DFT results

Calculations on Ti2VRh9 (P4/mmm) with r2SCAN meta-GGA yield a plasma energy of 5.54 eV, a r.m.s. Fermi speed of 5.11 ×10⁵ m/s, a figure of merit ρ0λ of 8.73 ×10⁻¹⁶ Ω m², a ħω_p,min of 5.22 eV, a ħω_p (max) of 5.69 eV and a resistivity × MFP along the best axis of 8.15 ×10⁻¹⁶ Ω m².
Calculations on Ba2GaAmSe5 (P-1) with r2SCAN+rVV10 yield a plasma energy of 0.41 eV, a r.m.s. Fermi speed of 1.00 ×10⁵ m/s, a figure of merit ρ0λ of 342 ×10⁻¹⁶ Ω m², a ħω_p,min of 0.29 eV, a ħω_p (max) of 0.49 eV and a resistivity × MFP along the best axis of 244 ×10⁻¹⁶ Ω m².
Calculations on ZrPt (Pm-3m) with r2SCAN meta-GGA yield a plasma energy of 6.93 eV, a r.m.s. Fermi speed of 6.07 ×10⁵ m/s and a figure of merit ρ0λ of 6.45 ×10⁻¹⁶ Ω m².
With r2SCAN meta-GGA, we obtain for Li2La3In4 (C2/m) a plasma energy of 1.14 eV, a r.m.s. Fermi speed of 2.60 ×10⁵ m/s, a figure of merit ρ0λ of 104 ×10⁻¹⁶ Ω m², a ħω_p,min of 1.00 eV, a ħω_p (max) of 1.34 eV and a resistivity × MFP along the best axis of 77.5 ×10⁻¹⁶ Ω m².
With r2SCAN meta-GGA, we obtain for Pt6ZnBi (P4/mmm) a plasma energy of 2.77 eV, a r.m.s. Fermi speed of 3.10 ×10⁵ m/s, a figure of merit ρ0λ of 21.3 ×10⁻¹⁶ Ω m², a ħω_p,min of 2.64 eV, a ħω_p (max) of 2.83 eV and a resistivity × MFP along the best axis of 20.3 ×10⁻¹⁶ Ω m².
Calculations on Co2MnTe6 (C2/m) with r2SCAN+rVV10 yield a plasma energy of 2.90 eV, a r.m.s. Fermi speed of 4.84 ×10⁵ m/s, a figure of merit ρ0λ of 29.7 ×10⁻¹⁶ Ω m², a ħω_p,min of 2.05 eV, a ħω_p (max) of 3.91 eV and a resistivity × MFP along the best axis of 16.6 ×10⁻¹⁶ Ω m².
Calculations on Rb2K3TeO6 (C2/m) with r2SCAN meta-GGA yield a plasma energy of 0.58 eV, a r.m.s. Fermi speed of 0.53 ×10⁵ m/s, a figure of merit ρ0λ of 81.5 ×10⁻¹⁶ Ω m², a ħω_p,min of 0.40 eV, a ħω_p (max) of 0.71 eV and a resistivity × MFP along the best axis of 57.5 ×10⁻¹⁶ Ω m².
With r2SCAN meta-GGA, we obtain for La5Pd5Zn2 (C2/m) a plasma energy of 2.76 eV, a r.m.s. Fermi speed of 3.52 ×10⁵ m/s, a figure of merit ρ0λ of 24.2 ×10⁻¹⁶ Ω m², a ħω_p,min of 2.13 eV, a ħω_p (max) of 3.27 eV and a resistivity × MFP along the best axis of 18.0 ×10⁻¹⁶ Ω m².
Calculations on La3Mg3IrPd2 (P-62m) with r2SCAN meta-GGA yield a plasma energy of 2.96 eV, a r.m.s. Fermi speed of 3.43 ×10⁵ m/s, a figure of merit ρ0λ of 20.7 ×10⁻¹⁶ Ω m², a ħω_p,min of 2.67 eV, a ħω_p (max) of 3.46 eV and a resistivity × MFP along the best axis of 14.8 ×10⁻¹⁶ Ω m².
With r2SCAN meta-GGA, we obtain for Ti3Ga2Al3 (Pmmm) a plasma energy of 3.81 eV, a r.m.s. Fermi speed of 4.40 ×10⁵ m/s, a figure of merit ρ0λ of 16.1 ×10⁻¹⁶ Ω m², a ħω_p,min of 3.41 eV, a ħω_p (max) of 4.21 eV and a resistivity × MFP along the best axis of 14.0 ×10⁻¹⁶ Ω m².
Calculations on Hf3AlN (Cmcm) with r2SCAN meta-GGA yield a plasma energy of 3.94 eV, a r.m.s. Fermi speed of 4.63 ×10⁵ m/s, a figure of merit ρ0λ of 15.5 ×10⁻¹⁶ Ω m², a ħω_p,min of 1.89 eV, a ħω_p (max) of 5.64 eV and a resistivity × MFP along the best axis of 8.19 ×10⁻¹⁶ Ω m².
Calculations on Ti4ZnAl3 (P4/mmm) with r2SCAN meta-GGA yield a plasma energy of 3.80 eV, a r.m.s. Fermi speed of 3.91 ×10⁵ m/s, a figure of merit ρ0λ of 14.2 ×10⁻¹⁶ Ω m², a ħω_p,min of 2.28 eV, a ħω_p (max) of 4.37 eV and a resistivity × MFP along the best axis of 10.9 ×10⁻¹⁶ Ω m².